1. Cu5SiSb (P4/mmm, no. 123), 121Sb Mössbauer resonance: r²SCAN Sb isomer shift δ (vs. InSb) 1.35 mm/s, Sb quadrupole coupling constant 5.68 mm/s, electric field gradient Vzz at Sb -13.0 ×10²¹ V/m², EFG asymmetry parameter η at the Sb site 0.00
2. Ca2MnSbO6 (P21/m), 121Sb Mössbauer spectrum: r²SCAN Sb isomer shift δ (vs. InSb) 8.03 mm/s, Sb quadrupole coupling constant 5.27 mm/s, electric field gradient Vzz at Sb -12.0 ×10²¹ V/m², EFG asymmetry parameter η at the Sb site 0.82
3. La2ScSbO7 (Imma, no. 74), 121Sb Mössbauer resonance: r²SCAN Sb isomer shift δ (vs. InSb) 7.91 mm/s, Sb quadrupole coupling constant -5.33 mm/s, electric field gradient Vzz at Sb 12.1 ×10²¹ V/m², EFG asymmetry parameter η at the Sb site 0.26
4. Hf4BiSbAs2 (P-6m2, no. 187), 121Sb Mössbauer resonance: r²SCAN Sb isomer shift δ (vs. InSb) 1.75 mm/s, Sb quadrupole coupling constant 1.36 mm/s, electric field gradient Vzz at Sb -3.11 ×10²¹ V/m², EFG asymmetry parameter η at the Sb site 0.00